Computed values

trigonal ordered W₀.₂₅Mo₀.₇₅S₀.₇₅Se₁.₂₅ (P3m1)
functional: PBE+D3(BJ)
lattice parameter a: 3.227 angstrom
c lattice constant: 24.98 angstrom
calculated density: 7.098 g/cm3
mean NN distance: 2.466 angstrom
distance from sulfur to the closest atom in its first coordination shell: 2.408 angstrom
longest S–neighbour distance in the first coordination sphere: 2.416 angstrom

orthorhombic W₃TiN₂ (Imm2)
functional: PET-OMat-S (machine-learned potential)
Hill shear modulus: 109.6 GPa
polycrystalline Young's modulus (Hill): 291.8 GPa
ν (Hill average): 0.331
longitudinal wave velocity of the polycrystalline aggregate: 5.533 km/s
isotropic aggregate VS: 2.780 km/s
Debye temperature (elastic): 402.7 K

Mg2AuIn (Pmm2)
functional: PET-OMat-S (machine-learned potential)
B0: 54 GPa

trigonal ordered Mg₀.₅Zn₀.₅S₀.₅Se₀.₅ (P3m1), at 1.5 GPa
functional: GLLB-SC
hole effective mass (harmonic mean over directions): 0.458 m_e